When AlSiS (R-3m) is calculated with the study of doping limits (r2SCAN+rVV10, against HSE06's band edges), the n-type doping limit (E_CBM − E_F) is -0.24 eV, the p-type doping limit relative to the valence band maximum is -0.73 eV and the lower of the two doping limits, each measured into the gap from its band edge is -0.73 eV. When ferroelectric LiNbO3 (R3c) is calculated with the study of doping limits (r2SCAN, against HSE06's band edges), the n-type doping limit (E_CBM − E_F) is 0.50 eV and the p-type doping limit relative to the valence band maximum is 2.14 eV. When the cadmium zinc sulfide Cd4ZnS5 (R3m) is calculated with the study of doping limits (r2SCAN, against HSE06's band edges), the n-type doping limit (E_CBM − E_F) is -0.54 eV and the p-type doping limit relative to the valence band maximum is 0.00 eV. When the strontium vanadium nitride Sr2VN3 (C2/c) is calculated with the study of doping limits (r2SCAN, against HSE06's band edges), the n-type doping limit (E_CBM − E_F) is -0.91 eV. When the sodium barium mercury antimonide Na2BaHgSb2 (Pmc21) is calculated with the study of doping limits (r2SCAN+rVV10, against HSE06's band edges), the n-type doping limit (E_CBM − E_F) is -0.41 eV. We ran the study of doping limits (r2SCAN, against HSE06's band edges) on beta-NaFeO2-type magnesium tin nitride and found that its n-type doping limit (E_CBM − E_F) is -0.55 eV, its p-type doping limit relative to the valence band maximum is 1.16 eV and its lower of the two doping limits, each measured into the gap from its band edge is -0.55 eV. When orthorhombic calcium metaplumbate is calculated with the study of doping limits (r2SCAN, against HSE06's band edges), the n-type doping limit (E_CBM − E_F) is -0.65 eV. We ran the study of doping limits (r2SCAN+rVV10, against HSE06's band edges) on SnZnAg2Se2S2 (C2) and found that its n-type doping limit (E_CBM − E_F) is 0.259 eV and its p-type doping limit relative to the valence band maximum is -0.01 eV. When Ga2Cu2SeS3 (C2) is calculated with the study of doping limits (r2SCAN, against HSE06's band edges), the n-type doping limit (E_CBM − E_F) is 0.632 eV and the p-type doping limit relative to the valence band maximum is -0.27 eV. When the rubidium silver hafnium telluride RbAgHfTe3 (P21/m) is calculated with the study of doping limits (r2SCAN+rVV10, against HSE06's band edges), the n-type doping limit (E_CBM − E_F) is -0.10 eV and the p-type doping limit relative to the valence band maximum is -0.69 eV. When Ag2BaSiS4 (I222) is calculated with the study of doping limits (r2SCAN, against HSE06's band edges), the n-type doping limit (E_CBM − E_F) is 1.38 eV, the p-type doping limit relative to the valence band maximum is -0.95 eV and the lower of the two doping limits, each measured into the gap from its band edge is -0.95 eV. When RuAsTe (P21/c) is calculated with the study of doping limits (r2SCAN, against HSE06's band edges), the n-type doping limit (E_CBM − E_F) is 0.08 eV and the p-type doping limit relative to the valence band maximum is 0.12 eV. When CdAg2GeS4 (Pc) is calculated with the study of doping limits (r2SCAN+rVV10, against HSE06's band edges), the n-type doping limit (E_CBM − E_F) is 0.48 eV and the p-type doping limit relative to the valence band maximum is 0.48 eV. When the silver indium aluminum telluride Ag2InAlTe4 (I-4) is calculated with the study of doping limits (r2SCAN, against HSE06's band edges), the n-type doping limit (E_CBM − E_F) is 0.39 eV, the p-type doping limit relative to the valence band maximum is -0.09 eV and the lower of the two doping limits, each measured into the gap from its band edge is -0.09 eV. When Ga2GeS (I-42d) is calculated with the study of doping limits (r2SCAN, against HSE06's band edges), the n-type doping limit (E_CBM − E_F) is 0.28 eV and the p-type doping limit relative to the valence band maximum is 0.21 eV. When NaGeN (P63mc) is calculated with the study of doping limits (r2SCAN, against HSE06's band edges), the n-type doping limit (E_CBM − E_F) is 0.26 eV and the p-type doping limit relative to the valence band maximum is -0.26 eV. We ran the study of doping limits (r2SCAN+rVV10, against HSE06's band edges) on SnAu2HgSe3S (Cm) and found that its n-type doping limit (E_CBM − E_F) is 0.71 eV. When the magnesium mercury telluride MgHg3Te4 (P-43m) is calculated with the study of doping limits (r2SCAN+rVV10, against HSE06's band edges), the n-type doping limit (E_CBM − E_F) is -0.23 eV, the p-type doping limit relative to the valence band maximum is -0.01 eV and the lower of the two doping limits, each measured into the gap from its band edge is -0.23 eV. We ran the study of doping limits (r2SCAN+rVV10, against HSE06's band edges) on Ho2TeSe2 (Immm) and found that its n-type doping limit (E_CBM − E_F) is -0.541 eV and its p-type doping limit relative to the valence band maximum is 0.46 eV. We ran the study of doping limits (r2SCAN+rVV10, against HSE06's band edges) on ZnMgTeS (R3m) and found that its n-type doping limit (E_CBM − E_F) is 0.31 eV and its p-type doping limit relative to the valence band maximum is -0.60 eV. We ran the study of doping limits (r2SCAN+rVV10, against HSE06's band edges) on Al2GeSe (I-42d) and found that its n-type doping limit (E_CBM − E_F) is 0.24 eV and its p-type doping limit relative to the valence band maximum is 0.36 eV. When ZnMgSi2As4 (I-4) is calculated with the study of doping limits (r2SCAN, against HSE06's band edges), the n-type doping limit (E_CBM − E_F) is 0.34 eV, the p-type doping limit relative to the valence band maximum is 0.18 eV and the higher of the two doping limits, each measured into the gap from its band edge is 0.34 eV. We ran the study of doping limits (r2SCAN, against HSE06's band edges) on AlTaO4 (Cmmm) and found that its n-type doping limit (E_CBM − E_F) is -0.32 eV, its p-type doping limit relative to the valence band maximum is 1.72 eV and its lower of the two doping limits, each measured into the gap from its band edge is -0.32 eV. We ran the study of doping limits (r2SCAN, against HSE06's band edges) on the silver cadmium gallium oxide AgCd2GaO4 (I-42m) and found that its n-type doping limit (E_CBM − E_F) is -0.97 eV, its p-type doping limit relative to the valence band maximum is 1.51 eV and its lower of the two doping limits, each measured into the gap from its band edge is -0.97 eV. When MgNa2SiO4 (Pc) is calculated with the study of doping limits (r2SCAN, against HSE06's band edges), the n-type doping limit (E_CBM − E_F) is 0.03 eV and the p-type doping limit relative to the valence band maximum is 1.42 eV. We ran the study of doping limits (r2SCAN, against HSE06's band edges) on the rubidium indium telluride RbInTe2 (I4/mcm) and found that its n-type doping limit (E_CBM − E_F) is -0.11 eV. When Cd4TeS3 (R3m) is calculated with the study of doping limits (r2SCAN, against HSE06's band edges), the n-type doping limit (E_CBM − E_F) is -0.63 eV, the p-type doping limit relative to the valence band maximum is -0.69 eV and the higher of the two doping limits, each measured into the gap from its band edge is -0.63 eV. We ran the study of doping limits (r2SCAN+rVV10, against HSE06's band edges) on BaSi2O2N2 (Pbcn) and found that its n-type doping limit (E_CBM − E_F) is 0.29 eV and its p-type doping limit relative to the valence band maximum is 1.20 eV. We ran the study of doping limits (r2SCAN, against HSE06's band edges) on Cu2InGaTe4 (I-4) and found that its n-type doping limit (E_CBM − E_F) is 0.432 eV and its p-type doping limit relative to the valence band maximum is -0.30 eV. We ran the study of doping limits (r2SCAN, against HSE06's band edges) on the cadmium zinc selenide Cd4ZnSe5 (R3m) and found that its n-type doping limit (E_CBM − E_F) is -0.71 eV and its p-type doping limit relative to the valence band maximum is -0.21 eV. When the magnesium cadmium telluride MgCd2Te3 (Cc) is calculated with the study of doping limits (r2SCAN+rVV10, against HSE06's band edges), the n-type doping limit (E_CBM − E_F) is 0.00 eV, the p-type doping limit relative to the valence band maximum is 0.06 eV and the lower of the two doping limits, each measured into the gap from its band edge is 0.00 eV. When Tb3NS3 (Pnma) is calculated with the study of doping limits (r2SCAN, against HSE06's band edges), the n-type doping limit (E_CBM − E_F) is -0.84 eV, the p-type doping limit relative to the valence band maximum is 1.06 eV and the lower of the two doping limits, each measured into the gap from its band edge is -0.84 eV.